DFT results

Formula; Space group; System; Method; Remark; Result
monoclinic CH6N4O4; P2_1/c, no. 14; at 2 GPa; rVV10; doubtful; hole effective mass (harmonic mean over directions) 2.223 m₀
monoclinic AsOF; Cc, no. 9; -; r²SCAN+D3(BJ); doubtful; hole effective mass (harmonic mean over directions) 1.794 m₀
rhombohedral RbAgF6; R-3m, no. 166; -; optB88-vdW; doubtful; hole effective mass (harmonic mean over directions) 4.000 m₀
Mg3Cd2HgSe6; P3m1; -; TASK; -; hole effective mass (harmonic mean over directions) 0.460 m₀
rhombohedral silver gallium disulfide; R-3m, no. 166; +1.5% shear strain between [11-20] and [1-100]; PBEsol; doubtful; hole effective mass (harmonic mean over directions) 0.557 m₀
tetragonal KGaSe2; I-42d, no. 122; on the lattice of KInSe2; vdW-DF3-opt1; doubtful: it relaxed to a cell whose proportions differ from the given one's by over 8%; hole effective mass (harmonic mean over directions) 0.544 m₀
rhombohedral HfTiFe3Sb2; R3m, no. 160; -; revTPSS; -; "hole effective mass (harmonic mean over directions) 0.619 m₀; median energy of optical excitations 2.299 eV"
KBaSb; F-43m; -; HSE06; doubtful; hole effective mass (harmonic mean over directions) 1.105 m₀
rhombohedral KRhSe2; R-3m, no. 166; +2% uniaxial strain along [0001]; PBEsol; -; "hole effective mass (harmonic mean over directions) 1.202 m₀; ΔE vs. the undeformed cell 1.325 meV atom⁻¹; σ (uniaxial, tension positive) 1.033 GPa"
triclinic C8H8OSe2; P-1, no. 2; at 1 GPa; r²SCAN+rVV10; -; hole effective mass (harmonic mean over directions) 2.053 m₀
BaTeBr6; C2/m; -; AM05; -; hole effective mass (harmonic mean over directions) 0.298 m₀
triclinic Sb4Ta2O11; P-1, no. 2; +3% biaxial strain in the (001) plane, other dimensions held; PBEsol; -; "hole effective mass (harmonic mean over directions) 2.514 m₀; ΔE vs. the undeformed cell 12.76 meV atom⁻¹; ⟨σ_∥⟩ (tension positive) 4.388 GPa"